{"formula": "Pt", "sg": "R3̄m", "xc": "DFT (PBEsol)", "density of states within about 0.2 eV of the Fermi level [states/eV per atom]": 1.841, "mean Fermi velocity [10⁵ m/s]": 3.483}
{"formula": "CuAl₄Si", "sg": "R3̄m", "case": "at the lattice parameters of PtAl₄Si", "xc": "DFT (LDA)", "density of states within about 0.2 eV of the Fermi level [states/eV per atom]": 0.320}
{"formula": "YV₂Ga₂", "sg": "I4/mmm", "case": "under 15 GPa", "xc": "HISS", "density of states within about 0.2 eV of the Fermi level [states/eV per atom]": 0.620}
{"formula": "Re₂CoGa", "sg": "F4̄3m", "case": "at the lattice parameters of Mn₂CoGa", "xc": "WC", "density of states within about 0.2 eV of the Fermi level [states/eV per atom]": 0.533, "mean Fermi velocity [10⁵ m/s]": 3.003, "spin polarisation near the Fermi level [%]": 5.19, "largest spin moment on one atom [μB]": 1.154}
{"formula": "ZrAuAl", "sg": "P6̄m2", "xc": "DFT (LDA)", "density of states within about 0.2 eV of the Fermi level [states/eV per atom]": 0.640, "mean Fermi velocity [10⁵ m/s]": 3.924}
{"formula": "V₄Ir", "sg": "C2/m", "xc": "AM05", "density of states within about 0.2 eV of the Fermi level [states/eV per atom]": 0.725}
{"formula": "CuNb2S5O", "sg": "P1", "case": "+3% uniaxial strain along [010]", "xc": "DFT (PBEsol)", "density of states within about 0.2 eV of the Fermi level [states/eV per atom]": 0.306, "energy relative to the unstrained cell [meV/atom]": 2.942, "uniaxial stress, positive in tension [GPa]": 1.532}
{"formula": "TiTaW2Mo4", "sg": "P4/mmm", "xc": "hybrid DFT (HSE06)", "density of states within about 0.2 eV of the Fermi level [states/eV per atom]": 0.483}
{"formula": "WRuAl", "sg": "P3₁12", "xc": "HISS+SOC", "density of states within about 0.2 eV of the Fermi level [states/eV per atom]": 0.396}
{"formula": "PbVO₂H", "sg": "P4/mmm", "xc": "DFT (PBEsol)", "remark": "not the ground state", "density of states within about 0.2 eV of the Fermi level [states/eV per atom]": 0.477, "spin polarisation near the Fermi level [%]": 31.67, "largest spin moment on one atom [μB]": 1.078}
{"formula": "YRuPO", "sg": "P4/nmm", "xc": "DFT (LDA)", "density of states within about 0.2 eV of the Fermi level [states/eV per atom]": 0.325}
{"formula": "Zr4RuCu", "sg": "Cmmm", "xc": "DFT (r2SCAN)", "density of states within about 0.2 eV of the Fermi level [states/eV per atom]": 0.592}
{"formula": "BeAg₂PbO₄", "sg": "I4̄", "xc": "v2-sregTM", "density of states within about 0.2 eV of the Fermi level [states/eV per atom]": 0.432}
{"formula": "Nb₂WMo₃", "sg": "Cmm2", "xc": "vdW-DF3-opt1", "density of states within about 0.2 eV of the Fermi level [states/eV per atom]": 0.579}
{"formula": "In₃S₂", "sg": "R3̄m", "case": "at the lattice parameters of Sc₃S₂", "xc": "DFT (r2SCAN)", "density of states within about 0.2 eV of the Fermi level [states/eV per atom]": 0.294}
{"formula": "ZrS", "sg": "P-62m", "xc": "DFT (r2SCAN)", "density of states within about 0.2 eV of the Fermi level [states/eV per atom]": 0.292}
{"formula": "LaIrSiC", "sg": "P4/nmm", "xc": "optB88-vdW", "density of states within about 0.2 eV of the Fermi level [states/eV per atom]": 0.179}
{"formula": "TiNbGaAl", "sg": "Pmmm", "case": "-2% biaxial strain parallel to (100)", "xc": "optB86b-vdW", "density of states within about 0.2 eV of the Fermi level [states/eV per atom]": 0.571, "mean Fermi velocity [10⁵ m/s]": 4.713, "energy relative to the unstrained cell [meV/atom]": 4.359, "mean in-plane stress, positive in tension [GPa]": -2.401}
{"formula": "BaLiCu₂", "sg": "R3m", "xc": "DFT (r2SCAN)", "density of states within about 0.2 eV of the Fermi level [states/eV per atom]": 0.619, "mean Fermi velocity [10⁵ m/s]": 3.505, "Drude plasma energy (mean over directions) [eV]": 3.584, "Drude plasma energy (in the basal plane) [eV]": 4.089, "Drude plasma energy (along c) [eV]": 2.254, "resistivity times mean free path, ρλ (mean over directions) [10⁻¹⁶ Ω m²]": 17.97}
{"formula": "Ni₂AuCd", "sg": "P4/mmm", "case": "-1% axial strain in the [100] direction", "xc": "WC", "density of states within about 0.2 eV of the Fermi level [states/eV per atom]": 1.072, "mean Fermi velocity [10⁵ m/s]": 2.712}
{"formula": "HfAuCl₆", "sg": "P1̄", "xc": "MS0", "density of states within about 0.2 eV of the Fermi level [states/eV per atom]": 0.573}
{"formula": "L12 Ni₃Sn", "case": "+3% equibiaxial strain in (001), other strain components zero", "xc": "DFT (r2SCAN)", "density of states within about 0.2 eV of the Fermi level [states/eV per atom]": 0.701, "mean Fermi velocity [10⁵ m/s]": 1.441, "energy relative to the unstrained cell [meV/atom]": 26.64, "mean in-plane stress, positive in tension [GPa]": 10.51}
{"formula": "Y₂Ir₂In", "sg": "Immm", "xc": "HISS", "density of states within about 0.2 eV of the Fermi level [states/eV per atom]": 0.410}
{"formula": "CrAs₂", "sg": "C2/m", "case": "+4.5% axial strain in the [001] direction", "xc": "DFT (PBEsol)", "density of states within about 0.2 eV of the Fermi level [states/eV per atom]": 0.367, "energy relative to the unstrained cell [meV/atom]": 20.34, "uniaxial stress, positive in tension [GPa]": 9.788}